Simulation summary

A (0001) slab of GaAl$_{5}$O$_{9}$ (space group P$\bar{3}$, #147) was studied in the study of adsorption in HSE06+D4 (starting from r2SCAN's structures), where its ΔE$_{ads}$ of F (HSE06-D4) equals 1.31 eV.
Within HSE06, Ca$_{2}$ZnO$_{3}$ (space group Cmc2$_{1}$, #36) is found to have a calculated min. direct gap of 4.20 eV.
Measurements on In2O3 (cubic, Ia-3) find a bulk modulus of 178.9 GPa. Rh2O3(II)-type indium(III) oxide was studied in r²SCAN, where its B$_{0}$ equals 183 GPa.
Within r2SCAN+rVV10, RaTiO3 (space group R3m) is found to have an enthalpy of formation of -3.37 eV/atom.